How well do first-principles methods describe LaIn3 (Pm-3m)?

Resistivity at 300 K. Calculations give 15.91 μΩ cm with PBEsol and 17.6 μΩ cm with r2SCAN. Experiment gives 15.7 μΩ cm (AuCu3 type, single crystal, 300 K, four-probe dc).